Computed values

1. TiWN2 (Pc): r²SCAN formation energy from the elements -1.19 eV per atom
2. Ca7LaCo8N8 (P-4m2): r²SCAN formation energy from the elements -0.72 eV per atom
3. NaTa2Se (P4/nmm), treated as non-magnetic: r²SCAN formation energy from the elements -0.43 eV per atom
4. La3ScAs4 (R-3m): r²SCAN+rVV10 formation energy from the elements -1.74 eV per atom
5. WReSi (Pnma): r²SCAN formation energy from the elements -0.02 eV per atom
6. TiGe3N5 (P63/mmc): r²SCAN formation energy from the elements -0.28 eV per atom
7. InZrSbO6 (P21/c): r²SCAN+rVV10 formation energy from the elements -2.42 eV per atom
8. MnAlO3 (Pnma): HSE06 formation energy from the elements -2.48 eV per atom
9. Al2VO4 (C2/m): r²SCAN+U formation energy from the elements -3.00 eV per atom
10. Tl2MoO6 (P321): r²SCAN formation energy from the elements -1.30 eV per atom
11. Sn3O2 (P2): r²SCAN+rVV10 formation energy from the elements -1.13 eV per atom
12. Bi2O3 (R3): r²SCAN formation energy from the elements -1.13 eV per atom [observed: Bi2O3 (P21/c): formation enthalpy -573.9 kJ/mol]
13. NiAlAsSe (P3m1): r²SCAN+rVV10 formation energy from the elements -0.51 eV per atom
14. Sr2MoO5 (C2/m): r²SCAN formation energy from the elements -2.83 eV per atom
15. CoFeF6 (P6/m): r²SCAN+U formation energy from the elements -2.36 eV per atom
16. marcasite-type ruthenium diphosphide (Pnnm): r²SCAN+rVV10 formation energy from the elements -0.70 eV per atom
17. PrZn3MnN4 (P2/m): r²SCAN formation energy from the elements -0.46 eV per atom
18. Ba3Ni3As4 (Cmcm): r²SCAN formation energy from the elements -0.89 eV per atom
19. LaFe3O6 (C2): r²SCAN formation energy from the elements -2.12 eV per atom
20. Al2Si (P21/m): r²SCAN formation energy from the elements 0.04 eV per atom
21. Sr2Zn2TiN4 (P21/c): r²SCAN formation energy from the elements -0.84 eV per atom
22. Ga2HfO3 (Pc): r²SCAN formation energy from the elements -2.45 eV per atom
23. La2YTi2N6 (I4/mmm): r²SCAN formation energy from the elements -1.65 eV per atom
24. BaLaSbO5 (P212121): r²SCAN formation energy from the elements -2.71 eV per atom